- ordered MgTe₀.₅Se₀.₅ (space group P3m1), lithium substituting for magnesium, Wyckoff position 1a at (0, 0, 0), chemical potentials most favourable to the defect: r2SCAN+rVV10 with HSE06 band edges (remark: further charges may be stable) midgap formation energy 0.29 eV
- gamma-Ge3N4 (space group Fd-3m), (110) surface, ending in half a plane of N over half a plane of Ge, half a plane of N and Ge2N2: r2SCAN computed E_gap at the surface 0.69 eV
- YAM (Y₄Al₂O₉), oxygen vacancy defect, Wyck. 4e, frac. coords [0.08, 0.51, 0.39]: r2SCAN with HSE06 band edges (remark: further charges may be stable) emission linewidth at 300 K for hole capture by the +1 charge state 0.68 eV
- CaO₂ (space group C2/c), nitrogen substituting for oxygen, chemical potential limit: equilibrium with host decomposition phases: r2SCAN with HSE06 band edges defect formation energy ΔHD,q (q = +1, EF = EV) 3.05 eV, defect formation energy ΔHD,q (q = 0, EF = EV) 4.73 eV, defect formation energy ΔHD,q (q = -1, EF = EV) 7.58 eV
- RhPSe (space group P2₁3), selenium vacancy defect: r2SCAN with HSE06 band edges (remark: further charges may be stable) trap level Et − Ev (2+/+) 0.58 eV, trap depth Ec − Et (2+/+) 1.27 eV, trap level Et − Ev (+/0) 0.75 eV, trap depth Ec − Et (+/0) 1.10 eV, trap level Et − Ev (0/−) 1.49 eV, trap depth Ec − Et (0/−) 0.36 eV
- Cu₂Ga₂Te₃S (space group C2), (110) face, top layer Cu, then Te, from the bulk band edges: r2SCAN+rVV10 electron affinity 4.1 eV
- MgPSe₂S (space group C2/m), (001) face, top layer 2 Se, then S, from the bulk band edges: r2SCAN+rVV10 electron affinity 3.8 eV
- Sr₃Ge₂B₆O₁₆ (space group P1̄), lithium substituting for strontium, Wyckoff position 1a at (0, 0, 0), chemical potentials most favourable to the defect: r2SCAN with HSE06 band edges (remark: further charges may be stable) midgap formation energy 0.62 eV
- Ba₇Ir₆O₁₉ (space group C2/m), (001) face, top layer Ba, then O: r2SCAN mean of the two principal surface stresses (tension positive) 0.6 N/m
- RuIn₃ (space group P4₂/mnm), (100) face, top layer 2 In, then RuIn₂, from the bulk band edges: HSE06 E_vac − E_VBM 4.5 eV
- Ga3AlO6 (space group R-3), (01-12) surface, ending in 2 O over 2 Ga, from the bulk band edges: r2SCAN electron affinity 4.2 eV
- NdFe₄Sb₁₂ (space group Im3̄), (111) face, top layer Fe (out of 4 Fe), then 3 Sb (out of NdSb₆) and 3 Sb: r2SCAN E_vac − EF 4.3 eV
- 2H-MoS2 (space group P63/mmc), Ti on Mo's site next to a vacancy of Mo: r2SCAN (remark: Ti_Mo–v_Mo(-3) may not be converged) trap level Et − Ev (2−/3−) 1.02 eV
- open-framework Si (Si24) (space group Cmcm), Si vacancy, site 8f at 0 0.03 0.09: DD-RSH-CAM (remark: In silicon so small a cell misses the pairing of the vacancy's bonds, so +1 comes out stable, which it isn't, and in r2SCAN the levels were 0.4 eV off) trap level Et − Ev (0/−) 0.73 eV, trap depth Ec − Et (0/−) 0.26 eV
- wittichenite (BiCu₃S₃), lead substituting for bismuth, under the most favorable growth conditions for the defect: r2SCAN with HSE06 band edges midgap formation energy 0.14 eV
- InS (space group Pnnm), O on S's site, in the growth that favours it most: r2SCAN with HSE06 band edges midgap formation energy 0.49 eV
- α-Al2O3 (space group R-3c), interstitial N: r2SCAN with HSE06 band edges (remark: further charges may be stable) full width at half maximum of the emission band at 300 K for electron capture at charge 0 0.97 eV
- rutile SnO₂, potassium substituting for tin: r2SCAN with HSE06 band edges (remark: further charges may be stable) unpaired-spin count for q = -2 1, unpaired-spin count for q = -3 0.00
- MgCu4Sn-type LaMgNi₄, (110) face, top layer half a plane of Ni, then LaMgNi₂: r2SCAN Δz of surface Ni (positive away from the slab center) -0.34 Å
- InPS4 (space group I-4), S on In's site: DD-RSH-CAM trap level Et − Ev (0/−) 1.44 eV, trap depth Ec − Et (0/−) 2.73 eV
- CaNiCoF₆ (space group P4₂nm), (100) face, top layer 2 F, then F, from the bulk band edges: HSE06 electron affinity 3.0 eV
- Nb₅Ga₃ (space group I4/mcm), (100) face, top layer Nb, then Ga: r2SCAN surface energy per unit area 2.5 J/m2
- K₂MnP₂S₆ (space group P2₁/c), (001) face, top layer 2 S, then P: r2SCAN+rVV10 surface energy per unit area 0.2 J/m2
- hexagonal Ga2S3 (space group P61), N on S's site, site 6a at 0.0 0.35 0.87, in the growth that favours it most: r2SCAN with HSE06 band edges (remark: further charges may be stable) midgap formation energy 1.42 eV